At the r2SCAN meta-GGA level, CaZn11 (I41/amd) shows an E_f of -0.2 eV atom⁻¹. At the r2SCAN+U level, SrLaMnTaO6 (P21) shows a net spin moment of 0.0 μB per atom. According to r2SCAN+rVV10, Hf2CuPb (P4/nmm) has a theoretical density of 12.43 g cm⁻³, a formation energy with respect to competing phases of 165 meV/atom, a cohesive energy per atom of 5.18 eV atom⁻¹ and a density of states at the Fermi level of 0.82 per eV per atom. According to r2SCAN+rVV10, AgLi2AsS4(110) (I-4) has an E_surf of 0.5 J m⁻². At the r2SCAN meta-GGA level, the (111) surface of Li2MgCl4 (Fd-3m) shows an E_surf of 0.3 J m⁻². According to r2SCAN meta-GGA, ZnRe6Mo2W3Hf6 (C2) has a modulus of elasticity in shear of 86 GPa and a Young's modulus of 230 GPa. According to HSE06 hybrid DFT, Ga15CaSb15Te (R3m) has a computed electronic band gap of 0.7 eV. According to r2SCAN meta-GGA, Ti5RbO8 (C2/m) (remark: the magnetic order is undecided) has a largest site-resolved magnetic moment of 0.56 Bohr magnetons, a magnetization of 0.07 T and an E(lowest non-FM order) − E(FM) of 0.0 meV per magnetic atom.